Computed values

Task: estimate the r2SCAN+D4 result for a neutral Mg-on-Zn antisite (site 4 of 4) in MgCdZn4O6 (P3m1) (36-atom cell, from the pure elements) (remark: doubtful: it includes the strain energy of another functional's geometry).
Answer: energy of formation -2.59 eV

Q: What does BLYP+D3(BJ) give for a neutral I vacancy (site 1 of 3) in NaAlI4 (Pnma) (24-atom cell, from the pure elements) (remark: doubtful: it includes the strain energy of another functional's geometry)?
A: The energy of formation is 3.40 eV.

Task: estimate the LAK result for a neutral oxygen interstitial defect in rock-salt SnP (Fm-3m) (vs. pure elements, 32 atoms/cell) (remark: doubtful: it includes the strain energy of another functional's geometry).
Answer: energy of formation -1.18 eV

Task: estimate the DFT-PBEsol result for a neutral silicon-on-titanium antisite defect in TiSi (Cmmm) (32-site supercell, μ_Si at the Si-rich limit).
Answer: energy of formation -0.04 eV

Q: What does r2SCAN+D4 give for a neutral aluminum-site vacancy in ordered Ga0.75Al0.25As (P1) (32-atom supercell under +1% (001) biaxial strain ({311} of the parent cubic lattice), pure-element chemical potentials) (remark: doubtful: it includes the strain energy of another functional's geometry)?
A: The energy of formation is 4.49 eV.

Task: estimate the DFT-r2SCAN result for a neutral tin-site vacancy (site 3 of 3) in ordered Sn0.5Ge0.5 (P3m1) (24-site supercell, μ_Ge at the Ge-rich limit) (remark: doubtful).
Answer: energy of formation 1.65 eV

Q: What does AM05 give for a neutral Se vacancy in rock-salt PbSe (Fm-3m) (32-atom cell, Pb-rich) (remark: doubtful: it includes the strain energy of another functional's geometry)?
A: The energy of formation is 1.20 eV.

Q: What does SevenNet-l3i5 (machine-learned potential) give for a neutral manganese-site vacancy (10-fold site) in Mg2Mn2N (P4/mmm) (vs. pure elements, 30 atoms/cell) (remark: not the ground state)?
A: The energy of formation is 1.05 eV.

Q: What does DFT-PBEsol give for neutral interstitial indium in InAs (P3m1) (36-site supercell, μ_As at the As-rich limit) (remark: doubtful)?
A: The energy of formation is 1.95 eV.

Q: What does MACE-MPA-0+D3(BJ) (machine-learned potential) give for a neutral O vacancy (site 2 of 8) in MgZnO2 (P3m1) (48-atom cell, from the pure elements)?
A: The energy of formation is 4.21 eV.

Task: estimate the PET-OMat-S (machine-learned potential) result for a neutral indium-site vacancy (next to 3 As and 1 P) in CuPt-ordered InP0.5As0.5 (vs. pure elements, 28 atoms/cell).
Answer: energy of formation 3.25 eV

Q: What does DFT-PBEsol give for a neutral copper-site vacancy (next to 1 Al and 11 Cu) in Cu3Al (P2_1/m) (32-site supercell, μ_Cu at the Cu-rich limit)?
A: The energy of formation is 1.25 eV.

Q: What does MACE-MPA-0 (machine-learned potential) give for a neutral tantalum-site vacancy in a sheet of TaS2 (36-site supercell, μ_S at the S-rich limit)?
A: The energy of formation is 0.15 eV.

Task: estimate the DFT-PBEsol result for a neutral lithium-site vacancy in Li2Ca (Fd-3m) (24-site supercell, μ_Li at the Li-rich limit).
Answer: energy of formation 0.68 eV

Task: estimate the DFT-PBEsol result for neutral interstitial germanium in ordered Ge0.625Si0.375 (Cm) (32-site supercell, μ_Si at the Si-rich limit) (remark: doubtful).
Answer: energy of formation 2.36 eV

Q: What does r2SCAN+rVV10 give for a neutral tungsten-site vacancy (site 1 of 2) in W2Mo2S5Se3 (P3m1) (vs. pure elements, 36 atoms/cell) (remark: doubtful: it includes the strain energy of another functional's geometry)?
A: The energy of formation is 6.35 eV.

Task: estimate the DFT (LDA) result for a neutral calcium-site vacancy in CaCuP (P6_3/mmc) (vs. pure elements, 24 atoms/cell).
Answer: energy of formation 3.77 eV

Task: estimate the DFT-PBE result for a neutral Mo-on-W antisite (site 1 of 2) in NbW2MoSe8 (Pmm2) (24-atom cell, from the pure elements) (remark: doubtful: it includes the strain energy of another functional's geometry).
Answer: energy of formation -0.40 eV

Q: What does DFT-r2SCAN give for a neutral tin-site vacancy (site 2 of 2) in ordered Sn0.75Ge0.25O2 (Immm) (vs. pure elements, 24 atoms/cell) (remark: doubtful: it includes the strain energy of another functional's geometry)?
A: The energy of formation is 12.45 eV.

Q: What does DFT-r2SCAN give for a neutral Cd vacancy (next to 3 S and 1 Se) in Cd2SSe (P3m1) (36-atom cell, from the pure elements)?
A: The energy of formation is 4.22 eV.

Q: What does PET-OMat-S (machine-learned potential) give for a neutral S vacancy in β-GaS (P63/mmc) (under +1% of biaxial strain in the (0001) plane, 32-atom cell, Ga-rich) (remark: doubtful: it includes the strain energy of another functional's geometry)?
A: The energy of formation is 1.45 eV.

Task: estimate the DFT (LDA) result for neutral interstitial zinc in NaZnAs (P4/nmm) (vs. pure elements, 24 atoms/cell) (remark: doubtful: it includes the strain energy of another functional's geometry).
Answer: energy of formation 1.95 eV

Task: estimate the SevenNet-0 (machine-learned potential) result for a neutral Li interstitial in MgSiAs2 (R-3m) (52-atom cell, from the pure elements).
Answer: energy of formation 0.31 eV

Q: What does PBE+D3(BJ) give for a neutral sulfur-site vacancy (next to 2 Pt and 1 Sn) in SnPtS4 (P2/m) ((001) biaxial strain ε = -2.25% ({10-10} in hexagonal indices), 24-atom cell, elemental reference states)?
A: The energy of formation is 2.04 eV.